DFT results

an isolated pair of neutral H and Cl atoms (lowest electronic state found, classical scattering by the repulsive part of the potential, by centre-of-mass energy) was studied in scalar-relativistic CCSD(T) (remark: not checked against measurements), where its momentum-transfer cross section at 100 eV equals 0.731 Å², its momentum-transfer cross section at 300 eV equals 0.298 Å², its momentum-transfer cross section at 1000 eV equals 0.0834 Å² and its momentum-transfer cross section at 3000 eV equals 0.0216 Å². polar orthorhombic Hf0.5Zr0.5O2 (space group 29) with a cation-site C fraction of 3.12% (σ = 0, single SQS configuration, Zr16Hf15CO64) was studied in r2SCAN+rVV10, where its Z*(C), mean equals 2.53 e, its Z*(Hf), mean equals 5.23 e, its Z*(Zr), mean equals 5.29 e and its Z*(O), mean equals -2.59 e. Within HSE06 (partly with r2SCAN force constants) + T-matrix and Boltzmann transport, a Ni interstitial (Ni_i) in α-alumina (1 × 10^20 defects per cm^3, each with charge +2 and 2 unpaired electrons, no phonon scattering by free carriers) (remark: the same calculation in r2SCAN missed its lab check on dopants that give free carriers; the defect's scattering is probably a little low; leaves out scattering by the defect's spin or reorientation) is found to have a κ_lat perpendicular to c at 300 K of 28.7 W/mK and a lattice thermal conductivity along the c axis at 300 K of 30.0 W/mK. Within RPBE//rev-vdW-DF2, CH3NH(a) → CH3(a) + NH(a) on the molybdenum (321) surface is found to have a transition-state energy relative to the adsorbed reactant of 1.58 eV. tetragonal (P4mm) BaTiO3(001) sandwiched between SrO-terminated SrRuO3(001) electrodes under short-circuit conditions (17 cation planes thick, ending in TiO2, cubic perovskite SrRuO3 strained to fit the film, abrupt single-domain model, with Hf in place of all the outermost cations at its top interface, polarized toward the top interface) was studied in r2SCAN+rVV10 (remark: not checked against measurements), where its E⊥ in the film (normal to the film plane, negative if opposing P) equals -2.2 MV/cm. Within r2SCAN-D4//ωB97X-D3(BJ), gaseous B(NMe2)2 (name: bis(dimethylamido)boron) (remark: not checked against measurements; the ion is at best metastable) is found to have an adiabatic electron affinity (EA_a) of -0.23 eV and a VDE (anion) of 0.06 eV. Within PBE0-D3(BJ), the gas-phase reaction Ga(OMe)3 + H2S → Ga(OMe)2(SH) + MeOH (remark: not checked against measurements) is found to have a ΔH_rxn at 298 K of -44.5 kJ mol⁻¹ and a reaction entropy change at 298 K, 1 bar of 14 J/(mol K). A C atom (in C3H7Cl2Si; bonded to 2 H, C and Si) of reacted Si(nPr)Cl3 (split into C3H7Cl2Si (on O) and Cl (on Si)) on dried amorphous SiO2, with strained, exposed Si and 1.4 free OH per nm² (coverage 0.69 per nm²) was studied in r2SCAN on r2SCAN+rVV10 geometries (remark: one small patch, and a learned potential made the glass; the surface is metastable, as it has a lower form; other products may be lower), where its Bader effective charge of carbon in the ground state equals -0.72 e, its Bader charge of C with the core hole (hole charge included) equals -1.41 e and its adsorbate Bader electron gain in the core-hole state (overstates charge transfer) equals 0.09. The reaction [C2H4S2]H* + Ru(EtCp)2 → [C2H4S2]Ru(EtCp)* + EtCpH (Ru(EtCp)2 = bis(ethylcyclopentadienyl)ruthenium) at a full inhibitor layer of 1,2-ethanedithiol (bound by ethanedithiol → C2H5S2* + ½ H2; 3.2 per nm²) on bare Ru(0001) (1.57 nm² cell) was studied in optB88-vdW//r2SCAN+rVV10 (remark: not checked against measurements; other bonds change too), where its overall energy change of reaction from isolated reactants to isolated products equals -1.73 eV. Within r²SCAN, a Zn atom (bonded to 3 O and 1 H; to 4 O without the defect; 1.97 Å from the defect) at an O vacancy holding two H (charge +2; as one H on metal and a hydroxyl; the missing O was bonded to 1 In and 3 Zn; nearest metals Zn at 1.9 Å, In at 1.9 Å, Zn at 2.0 Å, Zn at 3.1 Å and Zn at 3.2 Å) in low-density a-InGaZnO4 (ρ = 4.75 g/cm³) (remark: not checked against measurements; a learned potential made the glass; without the cell's charged background, about 0.2 eV higher per unit of positive charge; with the core hole its sign may differ) is found to have a Zn 1s binding energy shift in the initial-state approximation, relative to the Zn mean in the pristine film of 1.00 eV and an initial-state contribution to the Zn 1s binding energy shift, referenced to the same atom with no defect present of 0.79 eV. an unsupported (111) nanosheet comprising 4 cationic layers of orthorhombic Pca21-Hf0.5Zr0.5O2 (P ∥ c, alternating Hf/Zr planes, unpassivated) was studied in r2SCAN+rVV10 (remark: not checked against measurements), where its layer-averaged bond length for cation layer 1 (layer 1 at the positive polar face) equals 2.110 Å, its layer-averaged bond length for cation layer 2 (layer 1 at the positive polar face) equals 2.129 Å, its layer-averaged bond length for cation layer 3 (layer 1 at the positive polar face) equals 2.134 Å and its layer-averaged bond length for cation layer 4 (layer 1 at the positive polar face) equals 2.115 Å. Within r2SCAN + T-matrix and Boltzmann transport, Ti on In's site in bixbyite In2O3 in Ia-3 (C2-symmetric In site, charge +1, no free-carrier scattering, 1e20 defects/cm³) (remark: this method missed its lab check on dopants that give free carriers; the defect's scattering is probably a little low) is found to have a mean defect scattering rate of 0.5 THz phonons of 0.013 ns⁻¹, a mean defect scattering rate of 1 THz phonons of 0.21 ns⁻¹, a mean defect scattering rate of 1.5 THz phonons of 1.1 ns⁻¹, a mean defect scattering rate of 2 THz phonons of 3.7 ns⁻¹, a mean defect scattering rate of 3 THz phonons of 23 ns⁻¹ and a mean defect scattering rate of 4 THz phonons of 42 ns⁻¹. Within LAK on r2SCAN geometries, a Zn atom (bonded to 3 O; 3.89 Å from the defect) at an O vacancy holding one H (charge +1; as H on metal; the missing O was bonded to 4 Zn; nearest metals Zn at 1.7 Å, Zn at 2.1 Å, Zn at 2.7 Å, Zn at 2.7 Å and Ga at 3.2 Å) in amorphous gallium zinc oxide with an atomic Ga:Zn ratio of 1:5 (remark: such values missed their lab check; a learned potential made the glass) is found to have a C_Q(⁶⁷Zn) of 52.7 MHz. SiFCH3 adsorbed on Ti5Si3(0001) exposing both Si and Ti atoms was studied in optB88-vdW//rev-vdW-DF2 (remark: the same calculation in rev-vdW-DF2 missed its lab check; the program warned about an electronic state), where its ΔE_form (ref. CH4(g), SiH4(g), HF(g), H2(g)) equals -2.33 eV. An O atom (bonded to 3 In; 3.42 Å from the defect) at an O vacancy (charge 0; the missing O was bonded to 3 In and 1 Zn; nearest metals In at 1.7 Å, In at 1.9 Å, Zn at 2.2 Å, In at 2.7 Å and In at 3.5 Å) in amorphous InGaZnO_x (In/Ga/Zn molar ratio 5/1/3) was studied in r²SCAN (remark: such values missed their lab check; a learned potential made the glass), where its C_Q(¹⁷O) equals 4.81 MHz and its EFG asymmetry parameter η equals 0.21. the gas-phase dissociation tmeda → (CH3)2NCHCH2N(CH3)2 + H (parent molecule: tetramethylethylenediamine) was studied in PBE0-D3(BJ)//ωB97X-D3(BJ) (remark: not checked against measurements), where its bond dissociation energy (BDE) at 0 K equals 3.59 eV.